1. an O vacancy with added N near the interface of amorphous HfO2 on amorphous InGaZn4O7, 0.2 Å into the amorphous HfO2 from interface 1: r²SCAN (remark: one site in one model; a metastable level in HSE06; includes a wider rearrangement of the stack; the same calculation in HSE06 missed its lab check) trap energy ET − EV for the +4/+3 transition, with respect to the a-InGaZn4O7 valence band 0.97 eV, trap energy ET − EV for the +3/+2 transition, with respect to the a-InGaZn4O7 valence band 0.71 eV
2. interstitial B near the interface of amorphous Al2O3 on amorphous InGaZn4O7, 1.2 Å into the amorphous InGaZn4O7 from interface 1, bonded to 3 O at charge +3, bonded to 3 O at charge +1: HISS (remark: one site in one model; a metastable level in HSE06; includes a wider rearrangement of the stack; not converged with the cell's size; its depth differs with its charge; the same calculation in HSE06 missed its lab check) trap energy ET − EV for the +2/+1 transition, with respect to the a-InGaZn4O7 valence band 2.25 eV